DFT results

| Compound | Symmetry | Method | Result |
|---|---|---|---|
| Cs2LiAlCl6 | Fm-3m | DFT (r2SCAN) | average volume per atom 25.8 A^3/atom |
| Ca3Ir4Ga4 | I-43m | DFT (r2SCAN) | formation enthalpy -0.66 eV per atom |
| trigonal Ac2C2I | P3_121 | DFT (PBEsol) | formation enthalpy -0.56 eV per atom |
| tetragonal Cu2HgI4 (copper mercury iodide) | I-4 | r2SCAN with spin-orbit coupling | ΔSO (r2SCAN+SOC) 0.413 eV; r2SCAN spin splitting at the valence band maximum 1 meV; r2SCAN-calculated Rashba SOC parameter α of the VB edge 0.07 eV Å; CB-edge spin splitting Δc from r2SCAN 1 meV; Rashba coupling strength αR at the bottom of the conduction band in r2SCAN 0.15 eV Å |
| orthorhombic ScMo2C3 | Immm | DFT (r2SCAN) | magnetization M 0.00 μB/atom |
| YCuZnP2 | P3m1 | DFT (r2SCAN) | high-frequency relative permittivity 15.60; lowest zone-centre optical mode frequency 86 cm⁻¹; maximum phonon frequency ω_max at Γ (with NAC) 350 cm⁻¹ |
| triclinic TlC4N3 (thallium tricyanomethanide) | P-1 | DFT (r2SCAN) | high-frequency relative permittivity 3.02; lowest zone-centre optical mode frequency 21 cm⁻¹; maximum phonon frequency ω_max at Γ (with NAC) 2274 cm⁻¹ |
| tetragonal YRu2Ge2 | I4/mmm | DFT (PBEsol) | 300 K nanowire resistivity for a square cross section 8 nm on a side 23.5 micro-ohm cm |